With r2SCAN+rVV10, we obtain for 4H-SiC(11-20) with 3.7 HCl nm⁻² adsorbed on the initially clean surface (1.07 nm² surface cell) (remark: from a provisional projection) an ICOHP(H-C), mean for added H bonded to 1 C of -8.02 eV and a mean H-C bond order (ICOBI) for added H bonded to 1 C of 0.87.